According to r2SCAN, Lu$_{3}$GaO$_{6}$ [R-3] has a volume per atom of 12.8 A^3/atom.